Computed values

Y12Fe6Bi (space group #204) was studied in DFT (r2SCAN), where its yttrium 4d occupation number per atom equals 2.1, its occupied Y 4d band centre relative to EF equals -1.48 eV, its iron 3d occupation number per atom equals 6.8, its occupied Fe 3d band centre relative to EF equals -2.20 eV, its bismuth 6s occupation number per atom equals 1.6 and its occupied Bi 6s band centre relative to EF equals -11.37 eV.
RhAuGe2 (space group #166) was studied in DFT (r2SCAN), where its germanium 4p occupation number per atom equals 2.6 and its occupied Ge 4p band centre relative to EF equals -3.98 eV.
Within DFT (r2SCAN), TlNbO(P2O7) (space group #14) is found to have a shear modulus G of 24.8 GPa, an elastic modulus of 59.9 GPa, a Poisson's ratio ν of 0.21, a crystallographic density Dx of 4.42 g cm⁻³, a B of 31.6 GPa and an AU of 1.4.
Within DFT (r2SCAN), LaY2Mg3Ir2Pt (space group #38) is found to have a reflectivity (450 nm) of 56 %, a reflectivity (550 nm) of 54 %, a reflectivity (633 nm) of 58 % and a reflectivity (650 nm) of 58 %.
Within GW (G0W0 from r²SCAN), AgIn5Se4S4 (space group #111) is found to have a theoretical minimum direct band gap of 1.59 eV, a renormalisation factor Z at the valence-band maximum of 0.76, a quasiparticle residue at the bottom of the conduction band of 0.79, a theoretical Eg (with SOC) of 1.43 eV and a theoretical SOC-corrected minimum direct gap of 1.56 eV.
Within r²SCAN+rVV10 shifted to the HSE06 gap, C4H3N3O (space group Pna21) is found to have a static refractive index n(0) of 1.81, a high-frequency dielectric constant of 3.28, a n(589 nm) of 1.86, a long-wavelength birefringence of 0.489, a Δn(589 nm) of 0.561 and an Abbe number of 20.
Within r²SCAN shifted to the HSE06 gap, GdCu3(OH)6Cl3 (space group #164) is found to have a static refractive index n(0) of 1.79, a high-frequency dielectric constant of 3.21, a n(589 nm) of 1.83, a long-wavelength birefringence of 0.022, a Δn(589 nm) of 0.037 and an Abbe number of 32.
Within DFT (r2SCAN), Cu2IrIn (space group P4/mmm) is found to have an absorptive part of the interband relative permittivity at 0.5 eV of 43, an absorptive part of the interband relative permittivity at 0.75 eV of 28, an absorptive part of the interband relative permittivity at 1 eV of 30, an absorptive part of the interband relative permittivity at 1.25 eV of 25, an absorptive part of the interband relative permittivity at 1.5 eV of 24 and an absorptive part of the interband relative permittivity at 2 eV of 16.
Within r²SCAN+rVV10, Sr2SnBiAs (space group #11) is found to have an electric field gradient Vzz at As of 17.7 ×10²¹ V/m², an arsenic electric field gradient (EFG) asymmetry parameter of 0.02, a modulus of the arsenic nuclear quadrupole coupling e²Qq/h of 133 MHz and a highest-frequency As NQR line of 66.7 MHz.
SrAlSn2 (space group #11) was studied in DFT (r2SCAN), where its absorptive part of the interband relative permittivity at 3 eV equals 21 and its absorptive part of the interband relative permittivity at 5 eV equals 4.8.
Sr3Ni6Sb4P2 (space group #71) was studied in hybrid DFT (HSE06), where its theoretical VBM–CBM gap equals 0.0 eV.
Within r²SCAN+rVV10, Ba5As2O2 (space group #69) is found to have a first-neighbor distance r(Ba–O) of 2.55 angstrom and a first-neighbor distance r(Ba–As) of 3.21 angstrom.